1. amorphous 1:2:1 indium-gallium-zinc oxide, O atom (bonded to 1 In, 1 Ga and 1 Zn; 2.58 Å from the defect) at an O vacancy (charge 0; the missing O was bonded to 1 In and 2 Ga; nearest metals In at 1.6 Å, Ga at 1.7 Å, Ga at 2.9 Å, In at 3.1 Å and Zn at 3.4 Å): r²SCAN (remark: such values missed their lab check; a learned potential made the glass; includes a lasting rearrangement of the glass) quadrupole coupling C_Q of ¹⁷O 5.74 MHz, field-gradient asymmetry η 0.08
2. melt-quenched amorphous InGaZnO4 (quench rate 3 K/ps), O atom (bonded to 1 In, 2 Ga and 1 Zn; 3.14 Å from the defect) at interstitial H (charge -1; as a hydroxyl; nearest metals Ga at 2.4 Å, Ga at 2.4 Å, In at 2.6 Å, In at 2.7 Å and In at 2.9 Å): r²SCAN (remark: such values missed their lab check; a learned potential made the glass; metals trap two of the electrons, and in HSE06 such forms are almost never as stable as charge +1) quadrupole coupling C_Q of ¹⁷O 3.25 MHz, field-gradient asymmetry η 0.41
3. amorphous 3:1:1 indium-gallium-zinc oxide, O atom (of a hydroxyl; neighbours Zn at 2.11 Å (which has 4 O), In at 2.26 Å (6 O), In at 2.28 Å (5 O); H at 0.977 Å; 0.98 Å from the defect) at interstitial H (charge +1; as a hydroxyl; nearest metals In at 2.6 Å, In at 2.7 Å, Zn at 2.9 Å, In at 2.9 Å and In at 3.1 Å): r²SCAN (remark: such values missed their lab check; a learned potential made the glass) quadrupole coupling C_Q of ¹⁷O -5.64 MHz, field-gradient asymmetry η 0.77
4. amorphous In-Ga-Zn oxide (In:Ga:Zn = 2:1:1), O atom (bonded to 1 In, 1 Ga and 2 Zn at 1.83 to 2.56 Å), defect-free, quenched sample 4: HSE06 on r²SCAN geometries (remark: such values missed their lab check; a learned potential made the glass; the sign means little, as η is near 1) quadrupole coupling C_Q of ¹⁷O -3.11 MHz
5. amorphous Ga-Zn oxide (Ga:Zn = 1:5), O atom (bonded to 4 Zn; 3.58 Å from the defect) at an O vacancy holding two H (charge 0; as two H on metals; the missing O was bonded to 4 Zn; nearest metals Zn at 1.7 Å, Zn at 1.8 Å, Zn at 2.8 Å, Zn at 2.9 Å and Zn at 3.7 Å): r²SCAN (remark: such values missed their lab check; a learned potential made the glass) quadrupole coupling C_Q of ¹⁷O 1.61 MHz, field-gradient asymmetry η 0.89
6. amorphous 10:1:1 indium-gallium-zinc oxide, O atom (bonded to 3 In and 1 Zn; 2.97 Å from the defect) at interstitial H (charge -1; as H on metal; nearest metals In at 2.0 Å, In at 2.0 Å, In at 2.5 Å, In at 3.0 Å and Zn at 3.1 Å): HSE06 on r²SCAN geometries (remark: such values missed their lab check; a learned potential made the glass; usually not the lowest form at this charge) quadrupole coupling C_Q of ¹⁷O 2.86 MHz
7. amorphous 4:1:1 indium-gallium-zinc oxide, O atom (bonded to 3 In and 1 Zn; 3.36 Å from the defect) at interstitial H (charge +1; as a hydroxyl; nearest metals In at 2.7 Å, In at 2.7 Å, In at 2.8 Å, In at 3.0 Å and In at 3.1 Å): r²SCAN (remark: such values missed their lab check; a learned potential made the glass; the structure isn't a minimum in HSE06; includes a lasting rearrangement of the glass) quadrupole coupling C_Q of ¹⁷O -1.20 MHz, field-gradient asymmetry η 0.72
8. a-InZnO (In:Zn = 1:1), O atom (bonded to 3 In and 1 Zn; 3.15 Å from the defect) at interstitial H (charge +1; as a hydroxyl; nearest metals Zn at 2.5 Å, In at 2.6 Å, In at 2.6 Å, Zn at 2.6 Å and Zn at 2.9 Å): r²SCAN (remark: such values missed their lab check; a learned potential made the glass; includes a lasting rearrangement of the glass) quadrupole coupling C_Q of ¹⁷O -2.14 MHz, field-gradient asymmetry η 0.32
9. amorphous 1:1:2 indium-gallium-zinc oxide, O atom (bonded to 2 Ga and 1 Zn; 3.19 Å from the defect) at interstitial H (charge -1; as a hydroxyl; nearest metals Ga at 2.5 Å, In at 2.7 Å, Ga at 2.8 Å, In at 3.0 Å and Zn at 3.1 Å): LAK on r²SCAN geometries (remark: such values missed their lab check; a learned potential made the glass; the structure isn't a minimum in HSE06; metals trap two of the electrons, and in HSE06 such forms are almost never as stable as charge +1; includes a lasting rearrangement of the glass) quadrupole coupling C_Q of ¹⁷O 5.67 MHz
10. amorphous 3:2:1 indium-gallium-zinc oxide, O atom (bonded to 1 In and 2 Ga at 1.86 to 2.17 Å), quenched, defect-free, sample ID 1: HSE06 on r²SCAN geometries (remark: such values missed their lab check; a learned potential made the glass) quadrupole coupling C_Q of ¹⁷O 5.35 MHz
11. amorphous 2:1:2 indium-gallium-zinc oxide, O atom (bonded to 3 In at 2.02 to 2.18 Å), quenched, defect-free, sample ID 3: r²SCAN (remark: such values missed their lab check; a learned potential made the glass) quadrupole coupling C_Q of ¹⁷O 5.49 MHz, field-gradient asymmetry η 0.56
12. amorphous In2O3, O atom (bonded to 4 In at 2.08 to 2.41 Å), defect-free, quenched sample 1: HSE06 on r²SCAN geometries (remark: such values missed their lab check; a learned potential made the glass) quadrupole coupling C_Q of ¹⁷O 1.80 MHz
13. amorphous In-Ga-Zn oxide (In:Ga:Zn = 5:1:3), O atom (bonded to 2 In and 2 Zn; 3.89 Å from the defect) at interstitial H (charge +1; as a hydroxyl; nearest metals Zn at 2.6 Å, In at 2.8 Å, Zn at 2.8 Å, In at 2.9 Å and Ga at 3.0 Å): LAK on r²SCAN geometries (remark: such values missed their lab check; a learned potential made the glass; includes a lasting rearrangement of the glass) quadrupole coupling C_Q of ¹⁷O -2.46 MHz
14. amorphous 1:1:4 indium-gallium-zinc oxide, O atom (of a hydroxyl; neighbours Zn at 2.05 Å (which has 4 O), Zn at 2.05 Å (4 O), Zn at 2.15 Å (4 O); H at 0.987 Å; 0.99 Å from the defect) at interstitial H (charge +1; as a hydroxyl; nearest metals Zn at 2.5 Å, Zn at 2.5 Å, Zn at 2.6 Å, Zn at 2.7 Å and Ga at 3.2 Å): LAK on r²SCAN geometries (remark: such values missed their lab check; a learned potential made the glass) quadrupole coupling C_Q of ¹⁷O -5.14 MHz, field-gradient asymmetry η 0.30
15. amorphous 1:3:6 indium-gallium-zinc oxide, O atom (bonded to 1 In and 3 Zn at 1.93 to 2.20 Å), quenched, defect-free, sample ID 2: r²SCAN (remark: such values missed their lab check; a learned potential made the glass) quadrupole coupling C_Q of ¹⁷O -2.20 MHz, field-gradient asymmetry η 0.12
16. amorphous 3:1:2 indium-gallium-zinc oxide, O atom (bonded to 2 In and 1 Ga; 2.67 Å from the defect) at interstitial H (charge -1; as H on metal; nearest metals Zn at 1.7 Å, In at 1.9 Å, In at 2.8 Å, Zn at 3.0 Å and Zn at 3.2 Å): HSE06 on r²SCAN geometries (remark: such values missed their lab check; a learned potential made the glass; usually not the lowest form at this charge; includes a lasting rearrangement of the glass) quadrupole coupling C_Q of ¹⁷O 5.82 MHz
17. a-InGaO (In:Ga = 1:2), O atom (bonded to 2 In and 2 Ga; 3.81 Å from the defect) at an O vacancy (charge +2; the missing O was bonded to 4 In; nearest metals In at 2.0 Å, In at 2.2 Å, In at 2.5 Å, Ga at 3.2 Å and In at 3.5 Å): LAK on r²SCAN geometries (remark: such values missed their lab check; a learned potential made the glass; includes a lasting rearrangement of the glass) quadrupole coupling C_Q of ¹⁷O 3.24 MHz
18. a-InZnO (In:Zn = 1:5), O atom (bonded to 1 In and 4 Zn; to 1 In and 3 Zn without the defect; 3.99 Å from the defect) at interstitial H (charge -1; as H on metal; nearest metals Zn at 1.6 Å, Zn at 1.9 Å, Zn at 2.4 Å, Zn at 2.4 Å and Zn at 2.9 Å): HSE06 on r²SCAN geometries (remark: such values missed their lab check; a learned potential made the glass; usually not the lowest form at this charge) quadrupole coupling C_Q of ¹⁷O 2.23 MHz
19. amorphous In-Ga oxide (In:Ga = 3:1), O atom (bonded to 4 In; 3.21 Å from the defect) at interstitial H (charge +1; as a hydroxyl; nearest metals In at 2.8 Å, Ga at 2.9 Å, In at 2.9 Å, In at 3.1 Å and In at 3.1 Å): r²SCAN (remark: such values missed their lab check; a learned potential made the glass; includes a lasting rearrangement of the glass) quadrupole coupling C_Q of ¹⁷O -2.29 MHz, field-gradient asymmetry η 0.48
20. amorphous In-Ga oxide (In:Ga = 1:1), O atom (bonded to 4 In; 2.96 Å from the defect) at interstitial H (charge -1; as a hydroxyl; nearest metals Ga at 2.4 Å, In at 2.6 Å, Ga at 2.9 Å, Ga at 3.0 Å and Ga at 3.1 Å): r²SCAN (remark: such values missed their lab check; a learned potential made the glass; metals trap two of the electrons, and in HSE06 such forms are almost never as stable as charge +1; includes a lasting rearrangement of the glass) quadrupole coupling C_Q of ¹⁷O 2.74 MHz, field-gradient asymmetry η 0.50
21. a-InZnO (In:Zn = 1:2), O atom (bonded to 2 In and 2 Zn; 2.90 Å from the defect) at an O vacancy holding two H (charge 0; as two H on metals; the missing O was bonded to 4 In; nearest metals In at 2.3 Å, In at 2.6 Å, In at 2.6 Å, In at 2.8 Å and Zn at 3.0 Å): HSE06 on r²SCAN geometries (remark: such values missed their lab check; a learned potential made the glass) quadrupole coupling C_Q of ¹⁷O -2.02 MHz
22. amorphous Ga2O3, O atom (of a hydroxyl; neighbours Ga at 1.89 Å (which has 4 O), Ga at 1.95 Å (5 O); H at 0.974 Å; 0.97 Å from the defect) at interstitial H (charge -1; as a hydroxyl; nearest metals Ga at 2.5 Å, Ga at 2.5 Å, Ga at 2.6 Å, Ga at 2.7 Å and Ga at 2.7 Å): LAK on r²SCAN geometries (remark: such values missed their lab check; a learned potential made the glass; metals trap two of the electrons, and in HSE06 such forms are almost never as stable as charge +1; includes a lasting rearrangement of the glass) quadrupole coupling C_Q of ¹⁷O 7.27 MHz, field-gradient asymmetry η 0.86